Calculated properties

When a C atom (bonded to 2 H, C and Zn) of intact adsorbed ZnEt2 on amorphous HfO2 bearing 6.7 fluorine atoms per square nanometer (areal coverage of 0.84 per square nanometer) is calculated with r2SCAN ΔSCF on r2SCAN+rVV10 geometries (remark: its lab check passed, but had no case like this; one small patch, and a learned potential made the glass; the surface is metastable, as it has a lower form; a bond of the surface opens), the C 1s BE (vs. E_vac of the adsorbate-free surface, one-point calibration to experiment) is 289.20 eV.
We ran HSE06 ΔSCF on r2SCAN+rVV10 geometries on a C atom (in C4H10AlO; bonded to 3 H and Al) of reacted AlMe2(OiPr) (split into C4H10AlO (on Ge and Si) and CH3 (on Si)) on clean, dimerized Si0.5Ge0.5(100) with p(2x2) dimer buckling (areal coverage of 0.82 per square nanometer) (remark: its lab check passed, but had no case like this; one random arrangement of the alloy; other products may be lower) and found that its C 1s BE (vs. E_vac of the adsorbate-free surface, one-point calibration to experiment) is 288.88 eV.
When a C atom (in C12H29N3Ta; bonded to 3 H and C; 4.4 Å above the adsorbate-free surface's top heavy atom; one of 5 alike) of reacted Ta(NtBu)(NEt2)3 (split into C12H29N3Ta (on Si) and C4H10N (on Si)) on unpassivated silicon (100) in the p(2×2) tilted-dimer structure (areal coverage of 0.42 per square nanometer) is calculated with r2SCAN ΔSCF on r2SCAN+rVV10 geometries (remark: its lab check passed, but had no case like this; other products may be lower), the C 1s BE (vs. E_vac of the adsorbate-free surface, one-point calibration to experiment) is 290.68 eV.
We ran PBEsol ΔSCF on r2SCAN+rVV10 geometries on a C atom (bonded to 3 C) of intact adsorbed Ru(EtCp)2 on clean NiSi(010) slab (Miller indices referred to the Pnma cell with b shortest) (areal coverage of 0.44 per square nanometer) (remark: its lab check passed, but had no case like this; the thin slab distorts; the surface is metastable, as it has a lower form; partly dissociated, with a bond stretched by over 18%) and found that its C 1s binding energy (referenced to the Fermi level, calibrated to one measured line) is 284.15 eV.
When a C atom (bonded to H and 2 N; C-N 1.33 to 1.35 Å) of intact adsorbed 1,2,4-triazole on bare Co(0001) (coverage 1.19 per nm²) is calculated with r2SCAN ΔSCF on r2SCAN+rVV10 geometries (remark: its lab check passed, but had no case like this), the C 1s binding energy (referenced to the Fermi level, calibrated to one measured line) is 285.85 eV.
When a C atom (in a molecule with no bond to the surface; bonded to 2 H, O and C; one of 3 alike) of intact adsorbed B(OEt)3 on OH-terminated α-cristobalite SiO2(101) bearing 4.9 single Si–OH groups per square nanometer (areal coverage of 0.61 per square nanometer) is calculated with PBEsol ΔSCF on r2SCAN+rVV10 geometries (remark: its lab check passed, but had no case like this), the C 1s BE (vs. E_vac of the adsorbate-free surface, one-point calibration to experiment) is 292.40 eV.
We ran PBEsol ΔSCF on r2SCAN+rVV10 geometries on a C atom (in CH3; bonded to 3 H, and to Al of the surface) of reacted AlMe3 (split into C2H6Al (on Al and O) and CH3 (on Al)) on hydroxylated α-Al2O3(1-102), with 4.1 terminal OH and 4.1 bridging OH per nm² (coverage 0.82 per nm²) (remark: its lab check passed, but had no case like this; other products may be lower) and found that its C 1s BE (vs. E_vac of the adsorbate-free surface, one-point calibration to experiment) is 287.61 eV.
When a C atom (in C9H9O3Ru; bonded to O and Ru, and to Pt of the surface; C-O 1.17 Å, C-Ru 2.00 Å, C-surface Pt 2.04 Å) of the adsorbed product of the step Ru(dmbd)(CO)3 → C9H9O3Ru* + H* (Ru(dmbd)(CO)3 dissociates at a C-H bond of one of the diene's methyls; dmbd = 2,3-dimethylbutadiene) on Pt(111), with a quarter layer of O in fcc hollows (2×2) (coverage 0.94 per nm²) is calculated with PBEsol ΔSCF on r2SCAN+rVV10 geometries (remark: its lab check passed, but had no case like this; the program warned about the relaxation's electronic state; the product may have lower forms), the C 1s binding energy (referenced to the Fermi level, calibrated to one measured line) is 286.21 eV.
We ran r2SCAN ΔSCF on r2SCAN+rVV10 geometries on a C atom (bonded to 3 H and Zn; one of 2 alike) of intact adsorbed ZnMe2 on (0001) face of ruthenium with 25% of its hcp hollows filled by oxygen in a 2×2 superstructure (areal coverage of 0.99 per square nanometer) (remark: its lab check passed, but had no case like this; at best metastable, as a reacted form is lower) and found that its C 1s binding energy (referenced to the Fermi level, calibrated to one measured line) is 282.80 eV.
When a C atom (in C8H24N4Ta; bonded to 3 H and N; one of 8 alike) of the adsorbed product of the step O-H* + Ta(NMe2)5 → O-Ta(NMe2)4* + HNMe2 on amorphous Ta2O5 with a surface OH density of 4.7 nm⁻² (areal coverage of 0.79 per square nanometer) is calculated with PBEsol ΔSCF on r2SCAN+rVV10 geometries (remark: its lab check passed, but had no case like this; one small patch, and a learned potential made the glass; the surface is metastable, as it has a lower form; the product may have lower forms), the C 1s BE (vs. E_vac of the adsorbate-free surface, one-point calibration to experiment) is 289.67 eV.
We ran PBEsol ΔSCF on r2SCAN+rVV10 geometries on a C atom (in C3H8AlO2; bonded to 3 H and C; one of 2 alike) of the adsorbed product of the step O-AlMe(OiPr)* + H2O → O-Al(OH)(OiPr)* + CH4 (earlier: AlMe2(OiPr) monomer binds at O-H and loses Me as CH4) on (0001)-oriented hexagonal La2O3 with a hydroxylated surface carrying 10.0 OH sites per nm² (areal coverage of 0.83 per square nanometer) (remark: its lab check passed, but had no case like this; one of several forms of this termination; the surface is metastable, as it has a lower form; the product may have lower forms; a little less sure, as it converged slowly) and found that its C 1s BE (vs. E_vac of the adsorbate-free surface, one-point calibration to experiment) is 288.71 eV.
We ran PBEsol ΔSCF on r2SCAN+rVV10 geometries on a C atom (bonded to H and 2 C, and to Si of the surface) of intact adsorbed Pt(MeCp)Me3 on clean (0001) surface of β-Si3N4 (areal coverage of 0.67 per square nanometer) (remark: its lab check passed, but had no case like this; the surface is metastable, as it has a lower form; partly dissociated, with a bond stretched by over 18%; at best metastable, as a reacted form is lower) and found that its C 1s BE (vs. E_vac of the adsorbate-free surface, one-point calibration to experiment) is 289.93 eV.